Calculated properties

crystal; method; remark; reciprocal of the frozen-ion interface capacitance per unit area [m²/F]; clamped-ion EOT penalty [Å]
MgO (100)/α-W (100) stack; r2SCAN+rVV10; "an idealized interface; this method failed its lab check"; -0.2; -0.1
Pnma YScO3(001) on Fm-3m Au(110); r2SCAN+rVV10; "an idealized interface; this method failed its lab check"; 0.3; 0.1
AlGaN2 (010)/cubic TaN (100) stack; r2SCAN+rVV10; "an idealized interface; this method failed its lab check"; -0.3; -0.1
a-SiO2/4H-SiC (11-20) stack, slab 3 of 3; r2SCAN+rVV10; "an idealized interface; not checked against measurements"; 6.2; 2.2
CaF2 (110)/MoS2 monolayer stack; r2SCAN+rVV10; "an idealized interface; this method failed its lab check"; 9.9; 3.4
P41212 SiO2(001) on Im-3m Mo(100); r2SCAN+rVV10; "an idealized interface; this method failed its lab check"; -2.0; -0.7
CaF2 (110)/Ir (110) stack; r2SCAN+rVV10; "an idealized interface; this method failed its lab check"; 0.5; 0.2
PbZrO3 (001) (distorted by relaxation)/Al (100) stack; r2SCAN+rVV10; "carriers leaked into the film; an idealized interface; this method failed its lab check"; -2.1; -0.7
ferroelectric orthorhombic ZrO2 (100)/ZrN (100) stack; r2SCAN+rVV10; "carriers leaked into the film; an idealized interface; this method failed its lab check"; -1.9; -0.7
P42/mnm MgF2(101) on Fm-3m Rh(111); r2SCAN+rVV10; "an idealized interface; this method failed its lab check"; 0.4; 0.1
BaF2 (110)/IrO2 (100) stack; r2SCAN+rVV10; "an idealized interface; this method failed its lab check"; 8.2; 2.8
monoclinic HfZrO4 (102)/Ti (0001) stack, which rearranged; r2SCAN+rVV10; "an idealized interface; this method failed its lab check"; -3.5; -1.2